DFT results

Mg2Cu3Ge [P6_3/mmc] by r2SCAN → bulk elastic modulus 104 GPa
MnAs4O7 [P1] by r2SCAN+U → bulk elastic modulus 17 GPa